First-principles data

formula, system, method, remark, "E_a for desorption of the gaseous product (Arrhenius, 250 °C) [eV]", decadic logarithm of the rate constant for release of the gaseous product from the surface in s⁻¹ at 250 °C
amorphous HfO2 with 6.7 OH per 100 Å² of surface, "reaction [C6H6N]* + Hf(OiPr)4 → OiPr* + [C6H6N]Hf(OiPr)3 (Hf(OiPr)4 = tetraisopropoxohafnium) at a full inhibitor layer of aniline (bound by aniline + OH* → C6H6N* + H2O; 4.2 per nm²), supercell area 1.19 nm², p_gas = 10 Pa", transition-state theory on ωB97M-V//r2SCAN+rVV10, not checked against measurements; one patch of a glass that a learned potential made; the separated products may be too high; with estimated vibrations, 1.24, 8.4
"methylated amorphous SiO2 (a model of SiOCH), with 2.8 Si-CH3 and 1.4 OH per nm²", "reaction C3H9Si* + HNMe2 → C5H15NSi + H* (HNMe2 = dimethylamine) at a full inhibitor layer of (dimethylamino)trimethylsilane (bound by SiMe3(NMe2) + H* → SiC3H9* + C2H7N; 0.7 per nm²), 1.45 nm² cell, gas at 10 Pa", transition-state theory on optB88-vdW//r2SCAN+rVV10, r2SCAN+rVV10 missed its lab check on layers' densities and losses; one patch of a glass that a learned potential made; the slab may have a lower form, 0.82, 10.3